| Compound | Symmetry | Theory | Calculated electronic band gap [eV] |
|---|---|---|---|
| BeSe2 | Pa-3, cubic | HSE06 | 1.66 |